Simulation summary

| Formula | Symmetry | Case | Method | Remark | Formation enthalpy [eV] |
|---|---|---|---|---|---|
| TaN | P6̄2m, hexagonal | Va(Ta)⁰ defect, lowest-energy Ta site, referenced to elemental Ta | PBEsol on rescaled r²SCAN geometries | not checked against measurements | 3.3 |